Calculated properties

* monoclinic In4SnGe3Bi4 (Cm): PBEsol heat of formation 0.12 eV/atom
* tetragonal CdIn2SiAs4 (I-42m): LDA heat of formation -0.15 eV/atom
* K2WO2F4 (C2/m): r2SCAN cell volume per atom 15.1 Å³/atom
* orthorhombic Ag3AsS4 (silver thioarsenate) (Pmn21): r2SCAN-L computed smallest valence-to-conduction band gap at the same k-point 0.838 eV
* tetragonal MgSc2Sn (P4/mmm): LDA DOS within ~0.2 eV of EF 1.038 states/eV per atom, average electron speed at the Fermi level 2.648 10⁵ m/s
* tetragonal Co2NiAl (P4/mmm), uniaxial strain ∥ [110]: -1%: HSE03 computed bandgap energy 0.00 eV
* tetragonal NaAgAl2S4 (I-4), under biaxial strain of +2% in the (001) plane: r2SCAN cell volume per atom 22.0 Å³/atom
* orthorhombic ScVO2Cl2 (Pmm2): SevenNet-l3i5 (machine-learned potential) (remark: doubtful: it includes the strain energy of another functional's geometry) enthalpy of mixing ΔH_mix from the Pmmn end members ScOCl and VOCl 2.442 meV per atom
* diamond (carbon): G0W0+BSE index of refraction n at a wavelength of 589 nm accounting for electron-hole attraction 2.460 [lab value: refractive index = 2.419 (diamond, at 589 nm, yellow light)]
* trigonal WPt3S8 (P-3m1): rVV10 frequency of the lowest Γ-point optical mode (negative values denote imaginary frequencies) 22.99 cm⁻¹
* orthorhombic Tl3H2F (Immm), 1.5 GPa: HSEsol+SOC (remark: doubtful: it relaxed to a cell whose proportions differ from the given one's by over 8%) DOS within ~0.2 eV of EF 0.248 states/eV per atom
* cubic ScZrRuCu (F-43m): MACE-MPA-0 (machine-learned potential) isotropic shear modulus μ (Hill approximation) 44.30 GPa, Hill-averaged Young's modulus 119.7 GPa, elastic stiffness constant C11 193.1 GPa, elastic stiffness constant C12 103.6 GPa, elastic stiffness constant C44 43.99 GPa, Poisson's ratio from the Hill-averaged bulk and shear moduli 0.350
* orthorhombic TaNb3CN (Imm2): PBEsol heat of formation -0.70 eV/atom
* CaSb2HfO6 (R3): PBEsol (remark: without LO-TO splitting) highest Γ-point phonon frequency 694 cm⁻¹
* Li2O (Fm-3m), +0.8% uniaxial strain along [110]: PET-OMAD-S (machine-learned potential) direction-averaged lattice contribution to the thermal conductivity at 300 K 18.02 W m⁻¹ K⁻¹, Tr(κL)/3 at 300 K with zero isotopic mass variance 18.51 W m⁻¹ K⁻¹
* cubic CdHe2SnF6 (Fm-3m): HSE06 Poisson's ratio from the Hill-averaged bulk and shear moduli 0.347
* monoclinic La2YCuO6 (P2/m): r2SCAN+D3(BJ) mean electronic dielectric constant ε∞ 5.299, orientationally averaged refractive index in the long-wavelength limit 2.302
* orthorhombic TaWAu8 (Cmmm): PBEsol cell volume per atom 16.8 Å³/atom
* orthorhombic Ta2AlSn3 (Fmm2): HSE06 bulk modulus 99 GPa
* Zn4Se3Te (Pmm2), +3.6% shear strain between [100] and [001]: LDA strain energy 1.443 meV per atom, stress in shear 0.583 GPa
* tetragonal Co2Pt2IrAl (P4mm), cell parameters taken from Co2Pt2NiAl: LDA+SOC DOS within ~0.2 eV of EF 1.101 states/eV per atom, maximum atom-resolved spin moment 1.683 μB, largest absolute orbital contribution to an atom's magnetic moment 0.075 μB
* tetragonal MgCdSeS (I41md): vdW-DF2 highest zone-center phonon frequency of the computed cell 235.8 cm⁻¹, enthalpy of mixing ΔH_mix from the I41/amd end members MgCdS2 and MgCdSe2 10.30 meV per atom
* monoclinic GaNbO4 (gallium niobate) (C2/m): r2SCAN isotropic shear modulus μ (Hill approximation) 67.01 GPa, Hill-averaged Young's modulus 179.8 GPa, Poisson's ratio from the Hill-averaged bulk and shear moduli 0.342, aggregate compressional wave velocity VP 7.448 km s⁻¹, aggregate shear-wave velocity VS 3.653 km s⁻¹
* tetragonal MgAg2SnS4 (P-42m): PBEsol on HSE06 bands+SOC electron mobility averaged over all directions at 300 K 337.1 cm²/Vs, ab-plane electron mobility μe at T = 300 K 335.9 cm²/Vs, electron mobility parallel to c at 300 K 339.3 cm²/Vs, Tr(μh)/3 at T = 300 K 24.15 cm²/Vs, μh (⊥ c, 300 K) 22.25 cm²/Vs, mobility of holes in the c direction at 300 K 27.96 cm²/Vs